Computed values

compound, system, functional, remark, yi at T_sat(1 Torr)
gaseous GaC4H12NO in the saturated vapor over solid Ga2(C2H6NO)2(Me)4 (C2H6NO has SMILES CN(C)[O-]), "molecular crystal, space group P21/c, Z = 2 in the primitive cell", PBE0-D4//rev-vdW-DF2, "the same calculation in rev-vdW-DF2 missed its lab check on differences between like compounds; melting and decomposition are ignored; this method overstates metal-organics' vapor pressures, on average over tenfold", 1.5e-05
gaseous HfC10H30N6Si in the saturated vapor over solid Hf2(C6H18N4Si)2(NMe2)4 (C6H18N4Si has SMILES CN(C)[Si]([N-2])(N(C)C)N(C)C), "molecular crystal, space group P21/c, 2 formula units per primitive cell", rev-vdW-DF2, "this method missed its lab check on differences between like compounds; melting and decomposition are ignored; this method overstates metal-organics' vapor pressures, on average over tenfold; this functional's sublimation energies depend on the pseudopotentials", 2.2e-13